Computed values

PBEsol ΔSCF on r²SCAN+rVV10 geometries gives a surface Ga atom (bonded to 3 O, and to Cl of the adsorbate; level with the adsorbate-free surface's top heavy atom) beside reacted Cl2 (split into Cl (on O) and Cl (on Ga)) on adsorbate-free β-Ga2O3(010) (coverage 0.73 × 10¹⁴ cm⁻²) (remark: its lab check passed, but had no case like this; the surface is metastable, as it has a lower form; other products may be lower) a core-level Ga 2p3/2 binding-energy shift (relative to the substrate's own line) of 1.01 eV.